Calculated properties

Compound	Space group	Case	Method	Result
Cl1 In1	-	nanosheet, keeping the InBr lattice	DFT (PBE)	average nearest-neighbor distance ⟨dNN⟩ 2.791 Å; geometric thickness (center to center of the outermost atoms) 3.192 Å; average distance from the Cl site to its 5 nearest neighbors 3.212 Å
Nb1 P2 Ta1	Pmm2, No. 25	+1.6% uniaxial deformation along [010], cell otherwise fixed	DFT (PBE)	average nearest-neighbor distance ⟨dNN⟩ 2.559 Å; minimum first-shell coordination distance d_min of Ta 2.558 Å; longest Ta–X distance (X = first-shell neighbor) 2.562 Å